| crystal | space group | system | theory | remark | result |
|---|---|---|---|---|---|
| InGa4As2Sb3 | R3m | (11-20) surface, 4.3 Å film | LDA | doubtful: it includes the strain energy of another functional's geometry | γ_surf 0.53 J m-2 |
| MgZn3Ga2P2N8 | P1 | - | HSE06 | - | heat of formation -0.60 eV atom⁻¹ |